[PBEsol] cubic Ru3TaC(100) surface (Pm-3m): surface energy γ = 2.2 J m⁻²
[r2SCAN] Nb6SnSb (Pm-3), (211) surface: surface energy γ = 2.0 J m⁻²
[r2SCAN+rVV10] NaI (Fm-3m), (311) surface: surface energy γ = 0.3 J m⁻²
[r2SCAN] layered perovskite Ti4La4BaO15(0001) surface: surface energy γ = 0.9 J m⁻²